HSE06 on r2SCAN geometries run on a-In–Ga–Zn–O with cation ratio In:Ga:Zn = 3:1:1, In atom (bonded to 6 O at 2.15 to 2.40 Å), pristine structure from quench run 1 (remark: such values missed their lab check, which had only other elements; a learned potential made the glass) finished: quadrupole coupling C_Q of ¹¹⁵In = 169 MHz
HSE06 on r2SCAN geometries run on amorphous In-Ga-Zn oxide (In:Ga:Zn = 3:1:2), In atom (bonded to 5 O; 2.53 Å from the defect) at an O vacancy holding one H (charge +1; as H on metal; the missing O was bonded to 3 In and 1 Zn; nearest metals Zn at 1.8 Å, In at 2.1 Å, In at 2.5 Å, In at 2.6 Å and Zn at 3.6 Å) (remark: such values missed their lab check, which had only other elements; a learned potential made the glass) finished: quadrupole coupling C_Q of ¹¹⁵In = -169 MHz
r²SCAN run on a-In–Ga–Zn–O with cation ratio In:Ga:Zn = 10:1:1, In atom (with a share of the trapped electrons; neighbours O at 2.13, 2.14, 2.35 and 2.55 Å; nearest metal In at 2.91 Å; 5.1 Å from the defect) at an O vacancy holding one H (charge -1; as H on metal; the missing O was bonded to 4 In; nearest metals In at 2.2 Å, In at 2.2 Å, In at 2.2 Å, In at 2.3 Å and In at 3.6 Å) (remark: such values missed their lab check, which had only other elements; a learned potential made the glass; it may ionize in a larger cell; metals trap two of the electrons, and in HSE06 such forms are almost never as stable as charge +1) finished: quadrupole coupling C_Q of ¹¹⁵In = 361 MHz, field-gradient asymmetry η = 0.83
r²SCAN run on amorphous indium-gallium oxide (1:2 In:Ga), In atom (neighbours O at 2.08, 2.14, 2.20, 2.30 and 2.57 Å; H at 1.77 Å; nearest metal Ga at 3.05 Å; 1.77 Å from the defect) at an O vacancy holding one H (charge -1; as H on metal; the missing O was bonded to 4 In; nearest metals In at 2.0 Å, In at 2.1 Å, In at 2.2 Å, In at 2.8 Å and Ga at 3.3 Å) (remark: such values missed their lab check, which had only other elements; a learned potential made the glass; metals trap two of the electrons, and in HSE06 such forms are almost never as stable as charge +1) finished: quadrupole coupling C_Q of ¹¹⁵In = -303 MHz, field-gradient asymmetry η = 0.57
LAK on r2SCAN geometries run on amorphous indium-zinc oxide (5:1 In:Zn), In atom (bonded to 6 O; 3.54 Å from the defect) at an O vacancy (charge +2; the missing O was bonded to 4 In; nearest metals In at 2.1 Å, In at 2.2 Å, In at 2.3 Å, In at 2.3 Å and In at 3.4 Å) (remark: such values missed their lab check, which had only other elements; a learned potential made the glass; includes a lasting rearrangement of the glass) finished: quadrupole coupling C_Q of ¹¹⁵In = 169 MHz
r²SCAN run on a-In–Ga–Zn–O with cation ratio In:Ga:Zn = 1:1:2, In atom (with a share of the trapped electrons; neighbours O at 2.16, 2.18, 2.19 and 2.38 Å; nearest metal In at 2.86 Å; 2.07 Å from the defect) at an O vacancy holding one H (charge -1; as H on metal; the missing O was bonded to 1 In, 1 Ga and 2 Zn; nearest metals In at 1.7 Å, In at 2.1 Å, Zn at 2.2 Å, Ga at 2.7 Å and Zn at 3.2 Å) (remark: such values missed their lab check, which had only other elements; a learned potential made the glass; metals trap two of the electrons, and in HSE06 such forms are almost never as stable as charge +1; includes a lasting rearrangement of the glass) finished: quadrupole coupling C_Q of ¹¹⁵In = -252 MHz, field-gradient asymmetry η = 0.73
HSE06 on r2SCAN geometries run on amorphous indium-gallium oxide (1:1 In:Ga), In atom (bonded to 6 O; 3.78 Å from the defect) at an O vacancy holding two H (charge +2; as one H on metal and a hydroxyl; the missing O was bonded to 1 In and 2 Ga; nearest metals In at 2.0 Å, Ga at 2.2 Å, Ga at 2.2 Å, Ga at 3.2 Å and In at 3.3 Å) (remark: such values missed their lab check, which had only other elements; a learned potential made the glass; the structure isn't a minimum in HSE06) finished: quadrupole coupling C_Q of ¹¹⁵In = 147 MHz
r²SCAN run on glassy InGaZnO₄, In atom (bonded to 5 O; to 6 O without the defect; 2.22 Å from the defect) at an O vacancy (charge +2; the missing O was bonded to 3 In and 1 Ga; nearest metals In at 2.2 Å, Ga at 2.2 Å, In at 2.4 Å, In at 2.9 Å and Zn at 3.5 Å) (remark: such values missed their lab check, which had only other elements; a learned potential made the glass) finished: quadrupole coupling C_Q of ¹¹⁵In = 185 MHz, field-gradient asymmetry η = 0.61